| Compound | Case | Theory | Mo–I distance (bond broken in the reaction) [Å] | Mo-I MBO (bond broken on reaction) | Ti–Cl distance (bond broken in the reaction) [Å] | Ti-Cl MBO (bond broken on reaction) | d(Mo–Cl) for the bond formed by the reaction [Å] | Mo-Cl Mayer bond order (bond formed by the reaction) |
|---|---|---|---|---|---|---|---|---|
| transition state of the gas-phase ligand metathesis of MoO$_{2}$I$_{2}$ with TiCl$_{4}$ yielding MoO$_{2}$ClI and TiCl$_{3}$I | step 1 of 2 along the singlet reaction coordinate | ωB97X-D3(BJ) | 2.63 | 0.94 | 2.24 | 0.93 | 2.97 | 0.25 |